Simulation summary

Within PBEsol, a neutral Zr-on-Sn antisite in Ba3ZrSn2O9 [P4/mmm] (30-atom cell, from the pure elements) is found to have a defect formation energy of -5.63 eV.

Within PBEsol, neutral interstitial Co (Co_{i}) in cobalt (Co) [Fm-3m, cubic] (27-atom cell, from the pure elements) is found to have a defect formation energy of 5.27 eV.

A neutral Sb vacancy in zinc-blende GaSb [F-43m] (32-atom cell, Sb-rich) was studied in PBEsol (remark: doubtful), where its defect formation energy equals 2.63 eV.

Neutral H in an interstitial position (H_{i}) in Zn3Al2SnO8 [Cm, monoclinic] (28-atom cell, from the pure elements) was studied in PBEsol, where its defect formation energy equals 1.25 eV.